Calculated properties

| compound | symmetry | system | theory | result | observed |
|---|---|---|---|---|---|
| Cr8O21 | P1, no. 1 | - | DFT-r2SCAN | formation enthalpy -1.8 eV per atom | Cr8O21 (P-1): formation enthalpy -4743.6 kJ/mol (298 K) |
| trirutile copper(II) tantalate | - | - | r²SCAN+U | calculated Eg (direct) 1.66 eV | - |
| La2SnTe | I41/amd, no. 141 | - | DFT-HSE06 | calculated Eg 0.0 eV | - |
| NaInSi2O6 | C2/c | (100) surface | r²SCAN+rVV10 | γ_surf 1.4 J/m2 | - |
| CuBe2GaTe4 | I-42m, no. 121 | - | phonons at Γ and the response to a field (r²SCAN) | εs (AMSET input) 10.3; polar phonon effective energy ħω_eff 35 meV | - |
| LaNiGe2 | Cmcm | - | DFT-r2SCAN | modulus of elasticity in shear 56 GPa; tensile modulus 142 GPa | - |
| La3GaO6 | Cmc21, no. 36 | - | DFT-r2SCAN | high-frequency relative permittivity 4.03 | - |
| Ti4ZnN2 | Cmcm | - | r²SCAN+DMFT at 600 K with no U on the anions | ratio of DMFT to DFT optical spectral weight up to 0.5 eV 96 %; DMFT luminous transmittance of a 10 nm thick metallic film 26 %; share of incident solar energy absorbed by a flat surface in DMFT 45.4 %; optical absorption coefficient α at λ = 5000 nm (DMFT) 25.5 per μm; 5000 nm optical reflectivity within DMFT 83 %; PM-phase bandgap Eg in the DMFT calculation of optical spectra 0.0 eV | - |
| VCo | Pm-3m | - | DFT-r2SCAN | tensile modulus 269 GPa | - |
| Hg2ZnS3 | Cmc21 | (100) surface | DFT-r2SCAN | ionization potential (IP) 6.0 eV | - |
| grossular (Ca3Al2Si3O12) | - | - | r²SCANh | static dielectric constant 8 | static permittivity 8.53 (grossular, 298 K) |
| CdGaSbS | R3m | - | HSE06+D3 | formation enthalpy -0.5 eV per atom | - |
| (101)-oriented Hf4CN surface | Imma, no. 74 | - | DFT-r2SCAN | γ_surf 2.2 J/m2 | - |
| monocalcium aluminate (CaAl2O4) | P21/m, no. 11 | - | r²SCAN+rVV10 | ρ 3.66 g cm⁻³; decomposition energy ΔEd (compound minus competing phases) -16 meV atom⁻¹; cohesive energy Ec 6.40 eV per atom | CaAl2O4 (P21/c): density 2.98 g/cm³ |
| Zr4Co2In5 | P2/m, no. 10 | - | DFT-PBEsol | bulk modulus B0 104 GPa | - |
| (001)-oriented ScNiCu surface | Pnma, no. 62 | NM calculation | DFT-r2SCAN | γ_surf 1.8 J/m2 | - |